| Formula | Symmetry | Case | measured | Theory | Calculated bandgap energy [eV] |
|---|---|---|---|---|---|
| SnGe2Si3N8 | Pm | +2.4% (001) biaxial strain | - | PBE0@PBE | 4.40 |
| SrGaGeH | P3m1 | +2% biaxial strain in the (10-10) plane | - | HSE06@PBE | 0.70 |
| NbW3S8 | Pmm2 | - | - | r²SCAN+rVV10 | 0.00 |
| SnGeSeTe | Pm | - | - | GW (G0W0 from PBE) | 0.47 |
| α-GeTe | R3m | - | optical gap 0.5 eV | PBE0@PBE | 1.15 |
| wurtzite GaN | P63mc | - | band gap 3.4 eV (wurtzite, at Γ) | PBE0 | 3.78 |
| ordered Sn0.5Si0.5O2 | C222_1 | - | - | PBE | 2.97 |
| ordered In0.75Al0.25N | R3m | - | - | HSE06 | 1.03 |